## Pt5Rh3 (space group I4/mmm), neutral Rh vacancy (next to 10 Pt and 2 Rh), 32-atom cell, Pt-rich
MACE-MPA-0 (machine-learned potential) results
formation energy: 0.88 eV

## GeHfO4 (space group P63mc), H substituting for O (site 1 of 2), 1 in 24
HSE06 hybrid DFT results
computed widest gap near the Fermi level: 3.923 eV
computed gap between filled and empty levels: 1.759 eV
net spin moment of the cell: 1 μB
largest spin moment on one atom: 0.382 μB

## rutile-type palladium difluoride (space group P42/mnm, #136), (001) face, 5.2 Å film
DFT (PBE) results
work function: 5.65 eV

## GdCo4Ni (space group Cmmm, #65)
WC results
density of states within about 0.4 eV of the Fermi level: 1.371 states/eV per atom
spin polarisation near the Fermi level: -58.34 %
largest spin moment on one atom: 6.802 μB